Computed values

| Formula | Case | Theory | Remark | Thermochemical onset at 0 K [eV] |
|---|---|---|---|---|
| gas-phase ion-pair formation e⁻ + Ti(OMe)4(OH2) → Ti(OMe)3(OH2)⁺ + OCH3⁻ + e⁻ | - | ωB97M-V//ωB97X-D3(BJ) | not checked against measurements | 7.71 |
| gas-phase dissociative electron attachment e⁻ + Ru(PhEt)(chd) → Ru(PhEt)⁻ + chd | PhEt: ethylbenzene, chd: 1,3-cyclohexadiene | r2SCAN-D4//ωB97X-D3(BJ) | not checked against measurements | 3.09 |
| gas-phase dissociative electron attachment e⁻ + iPrNH2 → CH3CHNH2 + CH3⁻ | parent molecule: isopropylamine | CCSD(T)//ωB97X-D3(BJ) | not checked against measurements | 3.46 |
| gas-phase dissociative ionization e⁻ + AlH(NEtMe2) → Al(NEtMe2) + H⁺ + 2 e⁻ | - | ωB97M-V//ωB97X-D3(BJ) | not checked against measurements | 16.68 |
| gas-phase dissociative electron attachment e⁻ + HfCp(NH2)2 → Hf(NH2)2⁻ + Cp | - | ωB97M-V//ωB97X-D3(BJ) | not checked against measurements | 4.19 |
| gas-phase ion-pair formation e⁻ + n-C5H12 → CH3CH2CHCH2CH3⁺ + H⁻ + e⁻ | parent molecule: pentane | CCSD(T)//ωB97X-D3(BJ) | not checked against measurements | 10.61 |
| dissociative electron capture by gaseous CO(OH)2 to form atomic oxygen and C(OH)2⁻ (a loose cluster of fragments) | parent molecule: carbonic acid | ωB97M-V//ωB97X-D3(BJ) | not checked against measurements | 5.26 |
| electron-impact cracking of CuCl(NH3) gas to CuCl⁺ + NH3 + 2e⁻ | - | CCSD(T)//ωB97X-D3(BJ) | not checked against measurements | 12.05 |
| W(CO)4⁻ + NH3⁺ ion-pair channel of gas-phase W(CO)4(NH3) under electron impact | - | B2GP-PLYP-D3(BJ)//ωB97X-D3(BJ) | not checked against measurements | 9.68 |
| the gas-phase dissociative electron attachment e⁻ + Al(tBu)Cl2 → Al(tBu)Cl + Cl⁻ | - | r2SCAN-D4//ωB97X-D3(BJ) | not checked against measurements | 1.39 |
| gas-phase EI fragmentation of Ga(allyl) giving Ga⁺ + allyl• + 2e⁻ | - | B2GP-PLYP-D3(BJ)//ωB97X-D3(BJ) | not checked against measurements | 8.27 |
| the gas-phase dissociative electron attachment e⁻ + ScFCl2 → ScCl2⁻ + F | - | r2SCAN-D4//ωB97X-D3(BJ) | not checked against measurements | 5.40 |
| gas-phase dissociative electron attachment e⁻ + Co(iPr-amd) → Co⁻ + iPr-amd | iPr-amd: N,N'-diisopropylacetamidinato | ωB97M-V//ωB97X-D3(BJ) | not checked against measurements | 2.27 |
| gas-phase dissociative ionization e⁻ + CuCl(vtms) → CuCl⁺ + SiMe3(vinyl) + 2 e⁻ | vtms: vinyltrimethylsilane | B2GP-PLYP-D3(BJ)//ωB97X-D3(BJ) | not checked against measurements | 12.08 |
| Te(OH)2⁺ formation from gas-phase TeO(OH)2 (e⁻ + TeO(OH)2 → Te(OH)2⁺ + O + 2e⁻) | - | ωB97M-V//ωB97X-D3(BJ) | not checked against measurements | 12.39 |
| gas-phase dissociative electron attachment e⁻ + In(Me-amd) → In⁻ + Me-amd | Me-amd: N,N'-dimethylacetamidinato | PBE0-D3(BJ)//ωB97X-D3(BJ) | not checked against measurements; an atom's spin-orbit lowering may be too small | 2.75 |